amorphous SiO₂ surface bearing 4.1 OH groups per nm², reaction O-H* + MoO2Cl2 → O-MoO2Cl* + HCl at a full inhibitor layer of trimethoxy(propyl)silane (bound by Si(nPr)(OMe)3 + H* → SiC5H13O2* + CH4O; 2.8 per nm²), less one molecule per cell,, 1.45 nm² slab cell, gas phase at 10 Pa; transition-state theory on ωB97M-V//r²SCAN+rVV10 (remark: not checked against measurements; one patch of a glass that a learned potential made; the slab has a lower form; with estimated vibrations); log10(net TOF / s⁻¹) at 250 °C, without competing reactions -0.7; log10(net TOF / s⁻¹) at 400 °C, without competing reactions -0.7; log10(net TOF / s⁻¹) at 550 °C, without competing reactions -0.6
amorphous Si₃N₄, surface groups: 4.3 NH₂/nm² + 4.3 NH/nm², reaction Ru(tmm)(CO)3 → Ru(tmm)(CO)2* + CO (Ru(tmm)(CO)3 = tricarbonyl(trimethylenemethane)ruthenium) at a full inhibitor layer of hexafluoroacetylacetone (enol) (bound by Hhfac + NH2* → C5HO2F6* + NH3; 1.7 per nm²), less one molecule per cell,, 1.16 nm² slab cell, gas phase at 10 Pa; transition-state theory on optB88-vdW//r²SCAN+rVV10 (remark: not checked against measurements; an unconfirmed saddle; its edge-sharing tetrahedra may be unusually reactive; one patch of a glass that a learned potential made; the slab has a lower form; with estimated vibrations); log10(net TOF / s⁻¹) at 150 °C, without competing reactions -11.4; log10(net TOF / s⁻¹) at 250 °C, without competing reactions -9.2; log10(net TOF / s⁻¹) at 350 °C, without competing reactions -7.8
clean Ru(0001) surface, reaction Hf(NMe2)4 → C8H23HfN4* + H* (by C-H scission; Hf(NMe2)4 = tetrakis(dimethylamido)hafnium) at a full inhibitor layer of bis(dimethylamino)dimethylsilane (bound by SiMe2(NMe2)2 → SiC6H17N2* + ½ H2; 1.9 per nm²), 1.57 nm² slab cell, gas phase at 10 Pa; transition-state theory on rev-vdW-DF2//r²SCAN+rVV10 (remark: not checked against measurements; assumes that the H is carried off; the inhibitors move aside, over an unknown barrier; with estimated vibrations); log10(net TOF / s⁻¹) at 150 °C, without competing reactions -14.8; log10(net TOF / s⁻¹) at 250 °C, without competing reactions -13.3; log10(net TOF / s⁻¹) at 350 °C, without competing reactions -12.2
amorphous Al₂O₃ surface bearing 7.2 OH groups per nm², reaction O-H* + RuCpEt(CO)2 → O-RuEt(CO)2* + CpH (RuCpEt(CO)2 = dicarbonyl(cyclopentadienyl)(ethyl)ruthenium), 1.11 nm² slab cell, gas phase at 10 Pa; transition-state theory on optB88-vdW//r²SCAN+rVV10 (remark: r2SCAN+rVV10 missed its lab check on sticking probabilities; a higher saddle may lie on the way; includes a surface proton's move; one patch of a glass that a learned potential made; the slab has a lower form); log10(net TOF / s⁻¹) at 150 °C, without competing reactions -2.7; log10(net TOF / s⁻¹) at 250 °C, without competing reactions -2.5; log10(net TOF / s⁻¹) at 350 °C, without competing reactions -2.4; log10(net TOF / s⁻¹) at 450 °C, without competing reactions -2.3
Cu(100), with half a layer of Cl in fourfold hollows (c(2×2)), reaction SiMe3(NMe2) → C5H14NSi* + H* (by C-H scission, on the surface's metal atoms; SiMe3(NMe2) = (dimethylamino)trimethylsilane), 1.01 nm² slab cell, gas phase at 10 Pa; transition-state theory on r²SCAN+rVV10 (remark: this method missed its lab check on sticking probabilities; assumes that the H is carried off); log10(net TOF / s⁻¹) at 150 °C, without competing reactions -12.7; log10(net TOF / s⁻¹) at 250 °C, without competing reactions -10.6; log10(net TOF / s⁻¹) at 350 °C, without competing reactions -9.1; log10(net TOF / s⁻¹) at 450 °C, without competing reactions -8.0
clean TiN(100) surface, reaction [C3H7O]* + Ru(EtCp)2 → EtCp* + [C3H7O]Ru(EtCp) (Ru(EtCp)2 = bis(ethylcyclopentadienyl)ruthenium) at a full inhibitor layer of isopropanol (bound by iPrOH → C3H7O* + ½ H2; 5.0 per nm²), less one molecule per cell,, 1.78 nm² slab cell, gas phase at 10 Pa; transition-state theory on rev-vdW-DF2//r²SCAN+rVV10 (remark: not checked against measurements; from a constrained structure, not a true saddle; the final products' energy is unknown; with estimated vibrations); log10(net TOF / s⁻¹) at 150 °C, without competing reactions -65.1; log10(net TOF / s⁻¹) at 250 °C, without competing reactions -52.8; log10(net TOF / s⁻¹) at 350 °C, without competing reactions -44.5
clean Mo(110) surface, reaction MoCl5 → MoCl4* + Cl* at a full inhibitor layer of pinacolborane (bound by HBpin → BC6H12O2* + ½ H2; 2.6 per nm²), 1.54 nm² slab cell, gas phase at 10 Pa; transition-state theory on rev-vdW-DF2//r²SCAN+rVV10 (remark: not checked against measurements; a product has no bond to the surface, and might desorb; an unconfirmed saddle; each molecule is taken to wait as the bound ion; the adsorbed precursor is ionized, so this holds only at about one per cell; the product can fall back, so it assumes a further step that takes 1 s; with estimated vibrations); log10(net TOF / s⁻¹) at 250 °C, without competing reactions -4.7; log10(net TOF / s⁻¹) at 400 °C, without competing reactions -2.0; log10(net TOF / s⁻¹) at 550 °C, without competing reactions -3.9
clean W(110) surface, reaction HfCl4 → HfCl3* + Cl* at a full inhibitor layer of bis(dimethylamino)dimethylsilane (bound by SiMe2(NMe2)2 → SiC4H12N* + C2H6N*; 1.3 per nm²), less one molecule per cell,, 1.48 nm² slab cell, gas phase at 10 Pa; transition-state theory on rev-vdW-DF2//r²SCAN+rVV10 (remark: not checked against measurements; the product can fall back, so it assumes a further step that takes 1 s; with estimated vibrations); log10(net TOF / s⁻¹) at 150 °C, without competing reactions -1.0; log10(net TOF / s⁻¹) at 250 °C, without competing reactions -0.8; log10(net TOF / s⁻¹) at 350 °C, without competing reactions -0.5
amorphous HfO2 with 6.7 OH per nm², reaction [C6H13S]* + HfCp(NMe2)3 → NMe2* + [C6H13S]Hf(C5H5)(NMe2)2 (HfCp(NMe2)3 = (cyclopentadienyl)tris(dimethylamido)hafnium) at a full inhibitor layer of hexanethiol (bound by HexSH + OH* → C6H13S* + H2O; 4.2 per nm²), less one molecule per cell,, 1.19 nm² cell, gas at 10 Pa; transition-state theory on HSE06-D3(BJ)//r²SCAN+rVV10 (remark: not checked against measurements; from a constrained structure, not a true saddle; one patch of a glass that a learned potential made; with estimated vibrations); log10(net TOF / s⁻¹) at 150 °C, without competing reactions -17.2; log10(net TOF / s⁻¹) at 250 °C, without competing reactions -15.3; log10(net TOF / s⁻¹) at 350 °C, without competing reactions -14.0
bare C54-TiSi2(001), reaction Mo(cht)(CO)3 → C10H7MoO3* + H* (by C-H scission; Mo(cht)(CO)3 = tricarbonyl(cycloheptatriene)molybdenum), 1.57 nm² cell, gas at 10 Pa; transition-state theory on r²SCAN+rVV10 (remark: this method missed its lab check on sticking probabilities; a lower path may exist; a lower, reacted state exists; assumes that the H is carried off; includes a rearrangement of the surface; other bonds change too; the adsorbed molecule has a nearly broken bond; the slab has a lower form); log10(net TOF / s⁻¹) at 150 °C, without competing reactions -0.9; log10(net TOF / s⁻¹) at 250 °C, without competing reactions 1.3; log10(net TOF / s⁻¹) at 350 °C, without competing reactions 2.8; log10(net TOF / s⁻¹) at 450 °C, without competing reactions 3.7